Simulation summary

Task: estimate the r2SCAN meta-GGA result for model 2 of an O vacancy with added 2 F near the a-SiO₂/a-InGaZnO₄ interface (1.2 Å into the amorphous InGaZnO4 from interface 1) (remark: one site in one model; the defect moves or rebonds away from this site; a nearby site is lower; a lower structure may be missing; not checked against measurements).
Answer: DFT reaction energy of passivation against F₂ molecules, E_F at mid-gap in amorphous InGaZnO₄ (negative values exothermic) -6.53 eV and passivation reaction energy (negative if exothermic) from 2 HF, releasing H₂, Fermi level at mid-gap of amorphous InGaZnO₄ -0.89 eV